Calculated properties

## CoFeF6 (P-1, No. 2)
r2SCAN+U results
elastic modulus c24: 29.5 GPa
elastic modulus c25: 5.7 GPa
elastic modulus c26: -5.2 GPa
elastic modulus c34: -1.8 GPa
elastic modulus c35: -0.4 GPa
elastic modulus c36: -0.3 GPa

## Sr3Mn2TiO9 (P-3m1)
r2SCAN+U results
elastic modulus c11: 361 GPa
elastic modulus c12: 105 GPa
elastic modulus c13: 101 GPa
elastic modulus c33: 363 GPa
elastic modulus c44: 124 GPa
elastic modulus c14: 6.0 GPa